Mg₂(PO₄)(OH)·3H₂O (P2₁/c) by r²SCAN => elastic constant (C11) 105 GPa, elastic constant (C12) 48.2 GPa, elastic constant (C13) 34.1 GPa, elastic constant (C22) 77.6 GPa, elastic constant (C23) 38.1 GPa, elastic constant (C33) 88.7 GPa